Calculated properties

When decohesion at a (0001) layer of cadmium atoms substituting for ruthenium in ruthenium (P6_3/mmc, #194) (1 Cd per 4 primitive in-plane unit cells (planar density 3.95 × 10¹⁴ cm⁻²), electrically neutral cell, fracture plane between layers initially 2.13 Å apart) is calculated with RPBE on rescaled r2SCAN geometries (remark: the same calculation in r2SCAN missed its lab check; may be of another magnetic state), the change in relaxed cleavage energy per cadmium atom (energy of segregation from the crystal to the cleaved surface, negative means embrittlement) is -2.30 eV and the relative change in relaxed work of separation with respect to the pure crystal is -29.3 %.